First-principles data

r²SCAN gives the (0001) surface of Er2RhSi3 in P63/mmc a surface energy per unit area of 1.87 J/m².
r2SCAN+rVV10 predicts that a (110)-oriented Cu2 Ga1 Pt1 surface in P4/mmm has a surface energy per unit area of 1.81 J/m².
r2SCAN+U+rVV10 gives Ti4Ge7MoF32 in Pm a formation energy from the elements of -2.81 eV/atom.
r2SCAN+rVV10 gives Na3SbBr6 in P21/c a formation energy from the elements of -1.33 eV/atom.